Computed values

Compound & Symmetry & Method & Wavelength of the dip in reflectivity [nm] & Minimum reflectance of the dip [%] \\
\hline
Hf2CoIr & Fm-3m & r²SCAN & 450 & 40 \\
VRu5Ga4 & P4/mmm, #123 & r²SCAN & 600 & 49 \\